Simulation summary

Within rev-vdW-DF2, Mo(N(CH3)2)4 adsorbed on Mo(111) is found to have a minimum Mo(ads)-Mo(surf) bond distance of 2.83 Å, a minimum adsorbate–surface N–Mo distance of 2.09 Å, a minimum adsorbate–surface C–Mo distance of 2.49 Å, a minimum adsorbate–surface H–Mo distance of 2.05 Å, a r_max(Mo–N), adsorbate-internal bonds of 2.33 Å and a r_max(C–N), adsorbate-internal bonds of 1.48 Å.